## TiAl (space group P4/mmm), free-standing 0.7 nm thick (110) film, indices of the four-atom cell, 5 atomic layers, both faces Al-terminated
RPBE on rescaled r²SCAN geometries results
remark: this method missed its lab check on elements' work functions
work function: 3.97 eV

## F/Si(100)-(2×1) (two F per dimer, one on each atom), one impact of a neutral 25 eV Ar atom, incident along the normal, on a line that passes 1.31 Å from Si 2.5 Å below the top and 0.63 Å from Si 3.9 Å below the top, slab at 0 K
r2SCAN results
remark: not checked against measurements; one trajectory, not a mean
lasting energy change (of the relaxed slab holding the Ar and whatever left it, at rest, over the untouched slab and the free projectile): 5.05 eV

## reaction MoCpCl2* → MoCl2* + (Cp)* on Mo(110)
rev-vdW-DF2 results
remark: this method puts whole depositions too far uphill
ΔEr (each adsorbed species calculated separately): -0.51 eV

## acetone adsorbed on bare RuO2(110), not dissociated, surface concentration 0.85E14 cm-2
r²SCAN+rVV10 results
remark: this method missed its lab check; the slab's magnetism is unchecked; the slab's magnetism is probably much exaggerated
E_ads (negative for stable adsorption): -1.67 eV

## SiO2/Si(001) interface, Si dangling bond (backed by three Si, a centre of the Pb family) near the interface, d_int = 1.0 Å (in Si, from interface #1)
HSE06 results
remark: one site in one model; shallow levels aren't counted
stable charge state at the Si VBM: 0.00 e
stable charge q with the Fermi energy at the bottom of the Si conduction band: -1 e

## clean Ru(0001) surface after addition of 7.9 Cl/nm², recoil ejection of Cl from the surface, 0.76 nm² slab at 0 K, outermost Cl with 3 bonds to substrate Ru, launched at 3.513 eV along the outward normal, single run
r²SCAN molecular dynamics results
atomic-sphere magnetic moment of the Cl at t = 13.79 fs: 0.00 μB
atomic-sphere magnetic moment of the Cl at t = 26.2 fs: 0.00 μB
atomic-sphere magnetic moment of the Cl at t = 44.26 fs: 0.00 μB
atomic-sphere magnetic moment of the Cl at t = 66.78 fs: 0.00 μB
atomic-sphere magnetic moment of the Cl at t = 88.73 fs: 0.35 μB

## an adlayer of NO on Si-terminated CoSi2(111), 1.12 nm² cell
rev-vdW-DF2 results
work function for an areal density of 0.9 adsorbates per nm²: 5.26 eV
mean atoms-in-molecules (Bader) net charge per adsorbate at 0.9 per square nanometre: -1.57 e

## rock-salt scandium bismuthide, relaxed using the r2SCAN functional
r²SCAN with spin–orbit coupling + Boltzmann transport with a constant mean free path results
remark: not checked against measurements; without dispersion, so weakly bound layers or chains may lie too far apart
orbital contribution to the transverse MR ratio (3-axis avg., B·λ = 100 T·nm): 1.0 %
orbital contribution to the transverse MR ratio (3-axis avg., B·λ = 1000 T·nm): 59 %
orbital contribution to the longitudinal magnetoresistance at Bλ = 100 T nm, averaged over x, y and z: 0.067 %
orbital contribution to the longitudinal magnetoresistance at Bλ = 1000 T nm, averaged over x, y and z: 1.9 %

## YAG (yttrium aluminum garnet), ruthenium replacing aluminum (RuAl), Wyckoff 16a site, 6-fold coordinated by O, mean neighbour distance 1.92 Å
HSE06 results
ZPL of the conduction-band-to-defect transition (initial charge state +1): 3.33 eV
relaxation energy for electron capture in charge state +1: 0.91 eV
average phonon energy ⟨ħω⟩ for electron trapping at a defect of charge +1: 83 meV
lower bound on the electron–phonon coupling strength (Huang–Rhys S) for electron capture at defect charge +1: 10.9
configuration-coordinate crossing-point barrier for electron capture by the +1 charge state: 1.63 eV
emission peak energy for radiative electron capture in charge state +1: 2.43 eV

## molybdenum–hafnium neutral-atom pair in isolation, lowest-energy state found, zero impact parameter, as a function of c.m. collision energy
scalar-relativistic Hartree-Fock results
remark: not checked against measurements; lacks spin-orbit coupling, which matters here
distance of closest approach r0 at E = 3 eV: 2.005 angstrom
distance of closest approach r0 at E = 10 eV: 1.666 angstrom
distance of closest approach r0 at E = 30 eV: 1.420 angstrom
distance of closest approach r0 at E = 100 eV: 1.160 angstrom

## wet-chemical oxidation of SiGe by aqueous peracetic acid as modeled at the Ge-H bond of the GeH2(SiH3)-H cluster, etchant conc. 1 M, single-step oxidation, 3 added explicit H₂O
ωB97M-V/C-PCM//B3LYP-D4 results
remark: this method missed its lab check; probably too high, as this functional overestimates saddles with a long O-O bond
Gibbs free energy of the transition state (Ge–O and H–O formation, Ge–H and O–O cleavage) relative to the separated reactants at 25 °C: 140.7 kJ mol⁻¹

## gas-phase dissociative ionization e⁻ + GeMe3(CF3) → GeMe2(CF3)⁺ + CH3 + 2 e⁻
PBE0-D3(BJ)//ωB97X-D3(BJ) results
remark: not checked against measurements
reaction threshold energy from thermochemistry at 0 K: 10.59 eV

## elementary step CH3CH2I* + * → CH3CHI* + H* on Cu(111)
optB88-vdW//rev-vdW-DF2 results
remark: the same calculation in rev-vdW-DF2 missed its lab check
Ea from the adsorbed reactant: 1.59 eV
transition-state energy referenced to the vapor-phase reactant: 0.87 eV

## Si–F bond cleavage in Si(OH)2F-F by OH⁻ in aqueous solution, 3 additional explicit waters, etchant concentration 1 mol/L, associative mechanism, alternative to the lowest-energy path located
ωB97M-V/C-PCM//B3LYP-D4 results
remark: this method missed its lab check
activation free energy at 25 °C (largest rise from the reactants or any earlier minimum): 56.9 kJ mol⁻¹

## the transition state of the gas-phase reaction HfI4 + Si(NH2)(OSiH3)3 → Hf(NHSi(OSiH3)3)I3 + HI, singlet path; second reactant: a molecular model of an amino group on oxide; surface modeled: silicon oxynitride
ωB97X-D3(BJ) results
remark: another of the model's groups binds in the highest saddle, which may lie too low
distance between the Hf and I atoms of the bond being broken: 3.14 angstrom
Mayer bond order (MBO) of the Hf–I bond being broken: 0.42
distance between the H and N atoms of the bond being broken: 1.84 angstrom
Mayer bond order (MBO) of the H–N bond being broken: 0.07
d(Hf–N) of the forming bond: 2.13 angstrom
MBO(Hf···N) for the bond being formed: 0.84

## reaction SiOCH3* → CH3O* + Si* on Si-terminated HfSi(210) (axes b < c < a)
harmonic transition-state theory on RPBE//rev-vdW-DF2 results
log10 k_fwd (s⁻¹) at 200 °C: 10.0
log10 k_fwd (s⁻¹) at 300 °C: 10.6
log10 k_fwd (s⁻¹) at 400 °C: 11.0
log₁₀(k_−1/s⁻¹), reverse step, per site with θ = 1 for each reacting adsorbate, T = 300 °C: 5.2

## Ti(OiPr)4 adsorbed on bare Ir(111), coverage 0.63 per nm², intact
vdW-DF2 results
shortest bond from adsorbate O to surface Ir: 2.43 angstrom

## Y/Ta-codoped ZrO2 in the antipolar Pbca phase, 6.25 cation% Y and 6.25 cation% Ta, epitaxially strained to the (001) plane of the polar phase at -2% biaxial strain, in its own lowest-energy orientation, single Zr28Y2Ta2O64 SQS
r²SCAN+rVV10 results
remark: not checked against measurements
shortest lattice parameter of the pseudocubic cell: 4.967 angstrom
intermediate pseudocubic lattice constant: 5.168 angstrom
longest cell edge in the pseudocubic setting: 5.267 angstrom

## P substituting for Si at the coincidence interface of tetragonal MoSi2(110) with Si-terminated 3C-SiC(111), one solute atom per 0.71 nm², matched at 4:9 surface cells, rotated by 0.1°, SiC strained by -2% and -2.3%
r2SCAN results
remark: this method missed its lab check; an idealized interface, with no sites tried inside the SiC
Rice-Wang change in work of separation per solute atom, solute on the MoSi2 fracture surface (negative if embrittling): 0.24 eV
change in Griffith work of interfacial separation due to the solute, per unit area, solute on the MoSi2 free surface after cleavage: 0.05 J/m^2

## Hf0.5Zr0.5O2 in the monoclinic P21/c phase with cation-site fractions of 12.5% Al and 6.25% Si and a compensating O-site vacancy fraction of 3.12%, fully relaxed, single Hf13Zr13Al4Si2O62 SQS
HSE06 results
remark: not checked against measurements
shortest lattice parameter of the pseudocubic cell: 5.083 angstrom
intermediate pseudocubic lattice constant: 5.122 angstrom
longest cell edge in the pseudocubic setting: 5.329 angstrom

## (100)-oriented MgO with a clean surface, reaction Mg* + SiF4(g) → [1 Si in Mg's place, with 2 F adsorbed]* + MgF2(g) at a top Mg atom (originally bonded to 5 O), cell area 1.41 nm²
ωB97M-V//r²SCAN+rVV10 results
remark: not checked against measurements
energy of reaction for the conversion: 2.36 eV

## oxidative attack of H2SO5 on the Si–Si bond of Si(SiH3)F2–SiH3 (a cluster representing silicon) in water, +3 explicit H2O, [preassociated etchant] = 1 M, stepwise oxidation
PBE0-D3(BJ)/SMD//B3LYP-D4 results
remark: this method missed its lab check
ΔG(INT) vs. separated reactants (adduct, 25 °C): 62.4 kJ mol⁻¹
G_rel of TS2 (Si–O formation + Si–Si scission + O–O scission + H transfer, 25 °C, zero at isolated reactants): 67.7 kJ mol⁻¹
free energy of the product complex with respect to the isolated reactants at 25 °C: -501.7 kJ mol⁻¹

## cyclo[CH2CH2CH2CHCH]* on Co(0001)
optB88-vdW//rev-vdW-DF2 results
remark: the same calculation in rev-vdW-DF2 missed its lab check on binding energies
G_ads (harmonic), 10 Pa, 200 °C: 0.23 eV
G_ads (harmonic), 10 Pa, 300 °C: 0.51 eV
G_ads (harmonic), 10 Pa, 400 °C: 0.78 eV

## A-lanthanum(III) oxide, hydrogen interstitial (H_i), μ_tot(q = +1) = 0 μB, μ_tot(q = 0) = 1 μB
DD-r²SCAN results
remark: one charge is never the lowest (negative U)
configuration-coordinate difference ΔQ between the q = +1 and q = 0 equilibrium geometries: 2.87 amu^½ Å
peak atomic displacement for the +1/0 charge-state pair: 0.12 angstrom